First-principles data

r2SCAN meta-GGA gives PdIn2 (Fm-3m) a near-Fermi-level density of states (DOS, window half-width ≈ 0.4 eV) of 0.380 states/eV per atom, a polycrystalline shear modulus in the Voigt-Reuss-Hill approximation of 25.41 GPa, a Hill-averaged Young's modulus of 69.64 GPa, a c11 of 122.0 GPa, a c12 of 73.30 GPa and a c44 of 26.16 GPa.